Simulation summary

formula; space group; functional; ΔHf [eV per atom]
Te2Se; P6_3mc; rev-vdW-DF2; 0.02
Cu16HgZn7Si8S32; Cm; r2SCANh; -0.70
La4RuAg; F-43m; DFT-r2SCAN; -0.26
potassium pentachloronitrosylruthenate(II) (K2RuONCl5); Pnma; r2SCAN+rVV10; -1.40
BiScO3; C2/c; DFT-r2SCAN; -2.54
Zr4MoZn3; Cmmm; DFT-r2SCAN; -0.27
Mn4Fe3Al; C2/m; DFT-r2SCAN; -0.01
Y8WSi7O28; Cm; r2SCAN0; -3.45
Bi2GeO5; Cmc21; r2SCAN+rVV10; -1.58
FeRu16Si15; Fm-3m; DFT-r2SCAN; -0.63
CaLu7Bi8O32; P1; B3LYP; -1.97
TlCuTe; P4/nmm; r2SCAN+rVV10; -0.15
diamond-cubic germanium; -; DFT-HSE06; 0.00
full-Heusler Fe2NbGa; Fm-3m; DFT-r2SCAN; -0.14
Li3Ni2In3; R3m; DFT-r2SCAN; -0.26
Ho3P2Se; P-3m1; DFT-r2SCAN; -2.01